First-principles data

Ti₂SbS (R3m), neutral Sb interstitial (Sbᵢ), 52-atom supercell
functional: OFR2
DOS near E_F (about ±0.4 eV): 0.747 states/eV per atom

K₄Mg₄As₂BiSb (I4mm)
functional: optB86b-vdW
remark: doubtful: it includes the strain energy of another functional's geometry
excess enthalpy over a mechanical mixture of P4mm K₂Mg₂AsBi and P4mm K₂Mg₂AsSb: 0.482 meV atom⁻¹

Ag4Al3 (Cm)
functional: EAM (force field)
mean atomic volume: 16.7 Å^3/atom

(110)-oriented MoZr₂Mg surface (P4/mmm), slab thickness = 9.6 Å
functional: vdW-DF-cx
remark: doubtful: it includes the strain energy of another functional's geometry
specific surface energy: 1.86 J/m^2

CoRb₅TeO₂ (P4/mmm), Rb-site Ba (BaRb) (10-fold site), 1-in-20 replacement
functional: HSE06
remark: doubtful
calculated largest eigenvalue gap in the neighborhood of the Fermi level: 1.386 eV
net spin magnetisation per cell: 9 μB

AlIn₅As₂Sb₄ (Pm), In-site Pb (PbIn) (site 1 of 5), 1-in-10 replacement
functional: PBEsol
substitutional energy: 0.87 eV

Y2RhGa6 (P-3), neutral Rh-on-Ga antisite, 27-atom cell
functional: rMS-RPBEl
DOS near E_F (about ±0.4 eV): 0.502 states/eV per atom

AlZr₄C₂Sb (P6̄m2)
functional: r²SCAN
DOS near E_F (about ±0.2 eV): 0.358 states/eV per atom